First-principles data

## Sn3AgNi2Pd6 in C2/m
vdW-DF-C09 results
remark: doubtful: the average over energy may be far from the value at the Fermi level itself, and can even change the other way
N(E) within ~0.4 eV of E_F: 0.366 states/eV per atom

## ScPd9Ag2 in P4/mmm, Cd substituting for Ag, 1 in 8
HSEsol results
N(E) within ~0.4 eV of E_F: 0.609 states/eV per atom

## Ba3MgO in Pm-3m
r2SCAN results
bulk modulus B: 28 GPa

## ordered Si0.5Sn0.5 in I-4m2, substitutional Mg on the Sn site (next to 4 Sn), site fraction 1/25
HSE06 results
N(E) within ~0.4 eV of E_F: 0.112 states/eV per atom